L10 CuNi
functional: DFT (LDA)
remark: doubtful
average DOS within approximately ±0.2 eV of the Fermi level: 1.068 states/eV per atom